Computed values

Calculations on an O atom (bonded to 1 In, 1 Ga and 1 Zn; 3.21 Å from the defect) at an O vacancy holding two H (charge 0; as two H on metals; the missing O was bonded to 2 In and 1 Zn; nearest metals In at 2.0 Å, In at 2.4 Å, Zn at 3.2 Å, Ga at 3.3 Å and Ga at 3.6 Å) in amorphous InGaZnO4 (a-InGaZnO4) with HSE06 on r²SCAN geometries (remark: such values missed their lab check; a learned potential made the glass) yield a ¹⁷O quadrupole coupling constant (C_Q) of 5.58 MHz.